1. SrCu2S4 [No. 88]: PBEsol reflectance at 589 nm 45.39 %, refractive index at 589 nm 1.700, extinction coefficient at 589 nm 2.272, refractive index at 193 nm 1.881, extinction coefficient at 193 nm 1.599
2. Ti2ZrMoSe8 [No. 12]: LDA (remark: doubtful: it includes the strain energy of another functional's geometry) formation energy -1.0 eV/atom
3. CrPt [No. 51], -2% isotropic strain within the (001) plane: SevenNet-l3i5 (machine-learned potential) volume 14 Å³/atom
4. C14H14N4O4 [No. 2], +1.5% isotropic strain within the (001) plane: DD-r²SCANH theoretical band gap 4.9 eV